Calculated properties

Calculations on a neutral native Cu interstitial (Cuᵢ) in triclinic AuCu₅Sn₄ [P1] (supercell of 30 atoms) with DFT (LDA) yield a density of states within about 0.4 eV of the Fermi level of 0.317 states/eV per atom.
With mBEEF, we obtain for hexagonal ordered PtTe₀.₅Se₀.₅ [P6̄m2] a density of states within about 0.4 eV of the Fermi level of 0.524 states/eV per atom and an energy of mixing from PtTe and PtSe in the P63/mmc structure of 1.288 meV/atom.
With DFT-PBEsol, we obtain for tetragonal CoRu₃Ni₂Ga₆ [I4mm] a density of states within about 0.4 eV of the Fermi level of 0.484 states/eV per atom and an energy of mixing from Co2NiGa3 and Ru2NiGa3 in the P4/mmm structure of -0.564 meV/atom.
With DFT (r2SCAN), we obtain for substitutional Hf on the Zr site (Hf_Zr) in rhombohedral Zr₂V₃Cr [R3̄m] (1 in every 8 substituted) a density of states within about 0.4 eV of the Fermi level of 1.321 states/eV per atom.
Calculations on orthorhombic Ag₅Al [Pmmn] with DFT-PBEsol (remark: doubtful) yield a density of states within about 0.4 eV of the Fermi level of 0.310 states/eV per atom.
Calculations on substitutional Hf on the Sc site (HfSc) (12-fold site) in hexagonal Sc₆ZnSb₂ [P6̄2m] (16.7% Hf doping) with DFT (r2SCAN) yield a density of states within about 0.4 eV of the Fermi level of 1.121 states/eV per atom.
Calculations on orthorhombic La₃Pt₂Ge₂ [Immm] with hybrid DFT (HSE06) yield a density of states within about 0.4 eV of the Fermi level of 0.562 states/eV per atom.
With DFT (r2SCAN), we obtain for Ag substituting for Rh in RhCu2 [P-3m1] (1 in 9) a density of states within about 0.4 eV of the Fermi level of 0.667 states/eV per atom.
With r2SCAN+SOC, we obtain for tetragonal ordered Hf₀.₅Ti₀.₅Ga [P4/mmm] a density of states within about 0.4 eV of the Fermi level of 0.617 states/eV per atom.
With DFT-PBEsol, we obtain for neutral antisite Ti on the Hf sublattice (TiHf) in monoclinic ordered Hf₀.₅Ti₀.₅MoN [Pm] (supercell of 24 atoms) a density of states within about 0.4 eV of the Fermi level of 0.477 states/eV per atom.
Calculations on Ga substituting for Sb (site 3 of 3) in La4Ni3Sb8 [Fmm2] (1 in 16) with optB88-vdW yield a density of states within about 0.4 eV of the Fermi level of 0.538 states/eV per atom.
Calculations on a neutral S vacancy (VS) (site 4 of 5) in trigonal ordered TiMoS₂.₅Te₁.₅ [P3m1] (supercell of 36 atoms) with r2SCAN+rVV10 yield a density of states within about 0.4 eV of the Fermi level of 0.482 states/eV per atom.
Calculations on Sc substituting for Yb in YbHg2 [P6/mmm] (1 in 12) with vdW-DF2 yield a density of states within about 0.4 eV of the Fermi level of 0.594 states/eV per atom.
With DFT (r2SCAN), we obtain for substitutional Ge on the Ga site (GeGa) (site 3 of 3) in tetragonal Ca₂Cu₃ZnGa₄ [P4̄m2] (1 in every 16 substituted) (remark: doubtful: the cells may differ in a second way, such as a distortion that only some of them made, so their differences needn't come from the stated change) a density of states within about 0.4 eV of the Fermi level of 0.376 states/eV per atom.
Calculations on trigonal Pt₂AuTe₃ [P3̄m1] with hybrid DFT (HSE06) yield a density of states within about 0.4 eV of the Fermi level of 0.311 states/eV per atom.
With hybrid DFT (HSE06), we obtain for substitutional W on the Pt site (WPt) (site 1 of 2) in D0c Pt₃Al (16.7% W doping) a density of states within about 0.4 eV of the Fermi level of 0.578 states/eV per atom.
Calculations on substitutional S on the Te site (STe) (next to 3 Cu and 1 Sn) in monoclinic Cu₂SnTe₃ [Cm] (1 in every 15 substituted) with DFT (LDA) yield a density of states within about 0.4 eV of the Fermi level of 0.226 states/eV per atom.
Calculations on Ta substituting for Ti in HfW2TiSi4 [Pm] (1 in 4) with DFT (r2SCAN) yield a density of states within about 0.4 eV of the Fermi level of 0.352 states/eV per atom.
Calculations on Ag substituting for Au (next to 9 Au and 3 Cu) in Au5Cu [P-62m] (1 in 30) with DFT (r2SCAN) yield a density of states within about 0.4 eV of the Fermi level of 0.310 states/eV per atom.
Calculations on monoclinic SnGe₄Si [Pm] with SCAN yield a density of states within about 0.4 eV of the Fermi level of 0.052 states/eV per atom.
Calculations on a neutral C vacancy (VC) (next to 3 Si) in triclinic Sn₂Si₄C₃Ge₃ [P1] (supercell of 24 atoms) with vdW-DF2 yield a density of states within about 0.4 eV of the Fermi level of 0.201 states/eV per atom.
With DFT-PBEsol, we obtain for Bi substituting for Sn (next to 6 Pd and 3 Pt) in PdPtSn [P-62m] (1 in 9) a density of states within about 0.4 eV of the Fermi level of 0.273 states/eV per atom.
Calculations on a neutral B interstitial in Hf3MnIr2 [P4/mmm] (24-atom cell) with DFT (r2SCAN) yield a density of states within about 0.4 eV of the Fermi level of 0.457 states/eV per atom.
Calculations on a neutral Ba vacancy (VBa) in tetragonal BaCu₂P₂ [P4/nmm] (supercell of 30 atoms) with hybrid DFT (HSE06) yield a density of states within about 0.4 eV of the Fermi level of 0.350 states/eV per atom.